Calculated properties

When ScZrIn in #107 is calculated with DFT-r2SCAN, the intrinsic resistivity at 300 K is 33.2 μΩ·cm.
When V3Ni in Pm-3n is calculated with DFT-r2SCAN, the intrinsic resistivity at 300 K is 105.3 μΩ·cm.
When NiCu2Al in #123 is calculated with DFT-PBEsol, the intrinsic resistivity at 300 K is 6.8 μΩ·cm.
When MgYCu2Ga2 in #164 is calculated with DFT-r2SCAN, the intrinsic resistivity at 300 K is 16.7 μΩ·cm.
When V5W3 in #65 (keeping the Ta5W3 lattice) is calculated with DFT-PBEsol, the intrinsic resistivity at 300 K is 32.8 μΩ·cm.
We ran DFT-PBEsol on HfTi2C in #65 and found that its intrinsic resistivity at 300 K is 29.1 μΩ·cm.
We ran DFT-r2SCAN on MgCu2Al3 in #123 and found that its intrinsic resistivity at 300 K is 6.8 μΩ·cm.
When RhAg2Zn4 in #139 is calculated with DFT-r2SCAN, the intrinsic resistivity at 300 K is 21.0 μΩ·cm.